Calculated properties

polar orthorhombic (Pca21) Hf<sub>0.5</sub>Zr<sub>0.5</sub>O<sub>2</sub> with Tb on 18.8% of the cation sites and compensating vacancies on 4.69% of the O sites, stress-free, one quasi-random Hf13Zr13Tb6O61 cell; HSE06 on r²SCAN+rVV10 geometries (remark: not checked against measurements; the polar phase is strongly distorted; a more distorted form of the stress-free polar phase is lower; 4f levels left out); calculated band gap (counting any defect levels) 5.30 eV